First-principles data

| compound | symmetry | system | method | substitution energy [eV] |
|---|---|---|---|---|
| ordered Ge₁.₅Si₁.₅N₄ | P6̄ | In atom occupying a Si lattice site, substituted fraction x = 1/6 | PBEsol | 5.58 |